{"formula": "Cu4 Se3", "sg": "No. 166", "xc": "r²SCAN", "root-mean-square Fermi speed ⟨v_F²⟩^(1/2) [10⁵ m/s]": 3.30, "plasma frequency along the a axis [eV]": 3.76, "ω_p,b [eV]": 3.76, "ħω_p,c [eV]": 1.83}
{"formula": "PbGe2As2", "sg": "R-3m", "xc": "r²SCAN", "root-mean-square Fermi speed ⟨v_F²⟩^(1/2) [10⁵ m/s]": 10.09, "plasma frequency along the a axis [eV]": 5.07, "ω_p,b [eV]": 5.07, "ħω_p,c [eV]": 6.38}
{"formula": "Cu4Be3Zn", "sg": "P4/mmm", "xc": "r²SCAN", "root-mean-square Fermi speed ⟨v_F²⟩^(1/2) [10⁵ m/s]": 11.39, "plasma frequency along the a axis [eV]": 9.00, "ω_p,b [eV]": 9.00, "ħω_p,c [eV]": 8.57}
{"formula": "Al4 Ga1", "sg": "No. 166", "xc": "r²SCAN", "root-mean-square Fermi speed ⟨v_F²⟩^(1/2) [10⁵ m/s]": 13.47, "plasma frequency along the a axis [eV]": 10.70, "ω_p,b [eV]": 10.70, "ħω_p,c [eV]": 10.47}
{"formula": "B1 Be1 Ta1", "sg": "No. 194", "xc": "r²SCAN", "root-mean-square Fermi speed ⟨v_F²⟩^(1/2) [10⁵ m/s]": 6.08, "plasma frequency along the a axis [eV]": 2.87, "ω_p,b [eV]": 2.87, "ħω_p,c [eV]": 2.93}
{"formula": "Hg1 Mg3", "sg": "No. 221", "xc": "r²SCAN", "root-mean-square Fermi speed ⟨v_F²⟩^(1/2) [10⁵ m/s]": 11.83, "plasma frequency along the a axis [eV]": 7.81, "ω_p,b [eV]": 7.81, "ħω_p,c [eV]": 7.81}
{"formula": "Nb6 Se8 Sn1", "sg": "No. 147", "xc": "r²SCAN", "root-mean-square Fermi speed ⟨v_F²⟩^(1/2) [10⁵ m/s]": 4.14}
{"formula": "Ge1 Pa1 Ru1", "sg": "No. 62", "xc": "r²SCAN", "root-mean-square Fermi speed ⟨v_F²⟩^(1/2) [10⁵ m/s]": 1.99}
{"formula": "As1 Si1 Ta1", "sg": "No. 129", "xc": "r²SCAN", "root-mean-square Fermi speed ⟨v_F²⟩^(1/2) [10⁵ m/s]": 4.45, "plasma frequency along the a axis [eV]": 2.59, "ω_p,b [eV]": 2.59, "ħω_p,c [eV]": 3.05}
{"formula": "Ag3 Au2 In1", "sg": "No. 164", "xc": "r²SCAN", "root-mean-square Fermi speed ⟨v_F²⟩^(1/2) [10⁵ m/s]": 13.49, "plasma frequency along the a axis [eV]": 8.57, "ω_p,b [eV]": 8.57, "ħω_p,c [eV]": 7.91}
{"formula": "Fe2P-type palladium silicide", "xc": "r²SCAN", "root-mean-square Fermi speed ⟨v_F²⟩^(1/2) [10⁵ m/s]": 7.44}
{"formula": "Ti4C3", "sg": "C2/m", "xc": "r²SCAN", "root-mean-square Fermi speed ⟨v_F²⟩^(1/2) [10⁵ m/s]": 3.86, "plasma frequency along the a axis [eV]": 4.38, "ω_p,b [eV]": 3.49, "ħω_p,c [eV]": 2.56}
{"formula": "ZrSi2-type hafnium disilicide", "xc": "r²SCAN", "root-mean-square Fermi speed ⟨v_F²⟩^(1/2) [10⁵ m/s]": 6.67, "plasma frequency along the a axis [eV]": 4.16, "ω_p,b [eV]": 2.66, "ħω_p,c [eV]": 4.67}
{"formula": "F1 Nb2 O5 Sn1", "sg": "No. 25", "xc": "r²SCAN", "root-mean-square Fermi speed ⟨v_F²⟩^(1/2) [10⁵ m/s]": 4.24}
{"formula": "Cu2 Si1", "sg": "No. 194", "xc": "r²SCAN", "root-mean-square Fermi speed ⟨v_F²⟩^(1/2) [10⁵ m/s]": 8.31, "plasma frequency along the a axis [eV]": 6.03, "ω_p,b [eV]": 6.03, "ħω_p,c [eV]": 7.02}
{"formula": "Sn1 Zn3", "sg": "No. 225", "xc": "r²SCAN", "root-mean-square Fermi speed ⟨v_F²⟩^(1/2) [10⁵ m/s]": 15.26, "plasma frequency along the a axis [eV]": 11.27, "ω_p,b [eV]": 11.27, "ħω_p,c [eV]": 11.27}